Calculated properties

crystal & symmetry & functional & result \\
\hline
kappa-phase Hf$_{9}$Mo$_{4}$B & - & r2SCAN+rVV10 & spin polarization P of the electric current (P < 0 for minority spin) 0.00 %; root-mean-square Fermi speed ⟨v_F²⟩^(1/2) 2.29 10⁵ m/s; lowest plasma frequency ω$_{p}$ along any direction 1.71 eV; ρλ figure of merit 31.6 10⁻¹⁶ Ω m²; best-axis resistivity scaling figure of merit ρ$_{0}$ × λ 21.6 10⁻¹⁶ Ω m²; resistivity × electron MFP, worst axis 41.1 10⁻¹⁶ Ω m² \\
Cs$_{3}$Hg$_{6}$Tl & R$\bar{3}$m, #166 & r2SCAN meta-GGA & spin polarization P of the electric current (P < 0 for minority spin) 0.00 %; lowest plasma frequency ω$_{p}$ along any direction 1.56 eV; ħω_p (largest principal component) 3.16 eV; ρλ figure of merit 35.3 10⁻¹⁶ Ω m²; best-axis resistivity scaling figure of merit ρ$_{0}$ × λ 18.6 10⁻¹⁶ Ω m²; resistivity × electron MFP, worst axis 64.2 10⁻¹⁶ Ω m² \\
Ca$_{2}$InN & Cmcm, #63 & r2SCAN meta-GGA & spin polarization P of the electric current (P < 0 for minority spin) 0.00 %; lowest plasma frequency ω$_{p}$ along any direction 0.54 eV; ħω_p (largest principal component) 3.89 eV; ρλ figure of merit 33.3 10⁻¹⁶ Ω m²; best-axis resistivity scaling figure of merit ρ$_{0}$ × λ 17.2 10⁻¹⁶ Ω m²; resistivity × electron MFP, worst axis 492.0 10⁻¹⁶ Ω m² \\
YNb$_{2}$O$_{6}$ & C2/m, #12 & r2SCAN+rVV10 & spin polarization P of the electric current (P < 0 for minority spin) 0.00 %; root-mean-square Fermi speed ⟨v_F²⟩^(1/2) 2.56 10⁵ m/s; lowest plasma frequency ω$_{p}$ along any direction 0.10 eV; ρλ figure of merit 61.1 10⁻¹⁶ Ω m²; best-axis resistivity scaling figure of merit ρ$_{0}$ × λ 20.5 10⁻¹⁶ Ω m²; a-axis plasma frequency 0.14 eV \\
Zr$_{4}$CN & C2/m, #12 & r2SCAN meta-GGA & spin polarization P of the electric current (P < 0 for minority spin) 0.00 %; lowest plasma frequency ω$_{p}$ along any direction 3.69 eV; ħω_p (largest principal component) 4.40 eV; ρλ figure of merit 12.2 10⁻¹⁶ Ω m²; best-axis resistivity scaling figure of merit ρ$_{0}$ × λ 10.8 10⁻¹⁶ Ω m²; resistivity × electron MFP, worst axis 15.7 10⁻¹⁶ Ω m² \\
Mg$_{2}$InN & P6$_{3}$/mmc, #194 & r2SCAN meta-GGA & spin polarization P of the electric current (P < 0 for minority spin) 0.00 %; lowest plasma frequency ω$_{p}$ along any direction 2.04 eV; ħω_p (largest principal component) 5.80 eV; ρλ figure of merit 18.7 10⁻¹⁶ Ω m²; best-axis resistivity scaling figure of merit ρ$_{0}$ × λ 14.1 10⁻¹⁶ Ω m²; resistivity × electron MFP, worst axis 54.3 10⁻¹⁶ Ω m² \\
Ti$_{2}$ZnN & Cmcm, #63 & r2SCAN meta-GGA & spin polarization P of the electric current (P < 0 for minority spin) 0.00 %; lowest plasma frequency ω$_{p}$ along any direction 2.42 eV; ħω_p (largest principal component) 3.71 eV; ρλ figure of merit 17.4 10⁻¹⁶ Ω m²; best-axis resistivity scaling figure of merit ρ$_{0}$ × λ 10.9 10⁻¹⁶ Ω m²; resistivity × electron MFP, worst axis 30.8 10⁻¹⁶ Ω m² \\
Sr3As4O12 & Im-3m & r2SCAN meta-GGA & spin polarization P of the electric current (P < 0 for minority spin) 0.00 %; lowest plasma frequency ω$_{p}$ along any direction 3.63 eV; ħω_p (largest principal component) 3.63 eV; ρλ figure of merit 36.0 10⁻¹⁶ Ω m²; best-axis resistivity scaling figure of merit ρ$_{0}$ × λ 36.0 10⁻¹⁶ Ω m²; resistivity × electron MFP, worst axis 36.0 10⁻¹⁶ Ω m² \\
Ti2Pd3 & Cmcm & r2SCAN meta-GGA & spin polarization P of the electric current (P < 0 for minority spin) 0.00 %; lowest plasma frequency ω$_{p}$ along any direction 2.68 eV; ħω_p (largest principal component) 3.24 eV; ρλ figure of merit 17.2 10⁻¹⁶ Ω m²; best-axis resistivity scaling figure of merit ρ$_{0}$ × λ 14.8 10⁻¹⁶ Ω m²; resistivity × electron MFP, worst axis 21.9 10⁻¹⁶ Ω m² \\
Zr$_{2}$InN & P6$_{3}$/mmc, #194 & r2SCAN meta-GGA & spin polarization P of the electric current (P < 0 for minority spin) 0.00 %; lowest plasma frequency ω$_{p}$ along any direction 3.50 eV; ħω_p (largest principal component) 3.80 eV; ρλ figure of merit 18.3 10⁻¹⁶ Ω m²; best-axis resistivity scaling figure of merit ρ$_{0}$ × λ 17.2 10⁻¹⁶ Ω m²; resistivity × electron MFP, worst axis 19.0 10⁻¹⁶ Ω m² \\
Cs$_{4}$BaI$_{5}$ & R$\bar{3}$m, #166 & r2SCAN meta-GGA & spin polarization P of the electric current (P < 0 for minority spin) 0.00 %; lowest plasma frequency ω$_{p}$ along any direction 0.13 eV; ħω_p (largest principal component) 1.88 eV; ρλ figure of merit 85.3 10⁻¹⁶ Ω m²; best-axis resistivity scaling figure of merit ρ$_{0}$ × λ 57.1 10⁻¹⁶ Ω m²; root-mean-square Fermi speed ⟨v_F²⟩^(1/2) 4.03 10⁵ m/s \\
Sb$_{4}$AsTe$_{7}$ & P$\bar{3}$m1, #164 & r2SCAN meta-GGA & spin polarization P of the electric current (P < 0 for minority spin) 0.00 %; lowest plasma frequency ω$_{p}$ along any direction 1.87 eV; ħω_p (largest principal component) 2.78 eV; ρλ figure of merit 38.3 10⁻¹⁶ Ω m²; best-axis resistivity scaling figure of merit ρ$_{0}$ × λ 32.8 10⁻¹⁶ Ω m²; resistivity × electron MFP, worst axis 57.7 10⁻¹⁶ Ω m² \\
CuAsTe & Pnma, #62 & r2SCAN+rVV10 & spin polarization P of the electric current (P < 0 for minority spin) 0.00 %; root-mean-square Fermi speed ⟨v_F²⟩^(1/2) 4.00 10⁵ m/s; lowest plasma frequency ω$_{p}$ along any direction 1.75 eV; ρλ figure of merit 64.0 10⁻¹⁶ Ω m²; best-axis resistivity scaling figure of merit ρ$_{0}$ × λ 59.2 10⁻¹⁶ Ω m²; resistivity × electron MFP, worst axis 69.2 10⁻¹⁶ Ω m² \\
BaPdSn & Pnma, #62 & r2SCAN meta-GGA & spin polarization P of the electric current (P < 0 for minority spin) 0.00 %; lowest plasma frequency ω$_{p}$ along any direction 2.33 eV; ħω_p (largest principal component) 2.65 eV; ρλ figure of merit 42.2 10⁻¹⁶ Ω m²; best-axis resistivity scaling figure of merit ρ$_{0}$ × λ 38.2 10⁻¹⁶ Ω m²; resistivity × electron MFP, worst axis 45.1 10⁻¹⁶ Ω m² \\
ZrBi$_{2}$ & I4/mmm, #139 & r2SCAN+rVV10 & spin polarization P of the electric current (P < 0 for minority spin) 0.00 %; root-mean-square Fermi speed ⟨v_F²⟩^(1/2) 8.48 10⁵ m/s; lowest plasma frequency ω$_{p}$ along any direction 5.69 eV; ρλ figure of merit 13.0 10⁻¹⁶ Ω m²; best-axis resistivity scaling figure of merit ρ$_{0}$ × λ 10.5 10⁻¹⁶ Ω m²; resistivity × electron MFP, worst axis 14.7 10⁻¹⁶ Ω m² \\
Ca$_{6}$MgAg$_{2}$ & Immm, #71 & r2SCAN meta-GGA & spin polarization P of the electric current (P < 0 for minority spin) 0.00 %; lowest plasma frequency ω$_{p}$ along any direction 2.44 eV; ħω_p (largest principal component) 3.12 eV; ρλ figure of merit 23.2 10⁻¹⁶ Ω m²; best-axis resistivity scaling figure of merit ρ$_{0}$ × λ 19.3 10⁻¹⁶ Ω m²; resistivity × electron MFP, worst axis 27.3 10⁻¹⁶ Ω m² \\